Computed values

Q: What does r2SCAN give for a pair made of a hafnium-site vacancy and substitutional tungsten on the hafnium site in monoclinic hafnium(IV) oxide (remark: W_Hf–v_Hf can rearrange into a lower defect)?
A: The metastable (1-/2-) level relative to the valence band maximum is 0.73 eV.